{"formula": "vacuum-separated Hf0.5Zr0.5O2 (001) slab containing 6 cation planes and constructed from the non-centrosymmetric orthorhombic structure (space group Pca2_1)", "case": "polar axis c, Hf and Zr in alternate planes, 1×2 cell, with 2 × (OH⁻ added on the positive face and H⁺ added on the negative face), doped with 1 Ce for Hf per 53 Å² cell, dopants in the middle layers", "xc": "r²SCAN+rVV10", "remark": "not checked against measurements", "mean Ce ECoN": 6.8, "mean Ce–ligand bond length [Å]": 2.274, "avg. Ce partial charge (Bader) [e]": 2.39, "average change in host bond vectors far from the dopant sites [Å]": 0.02}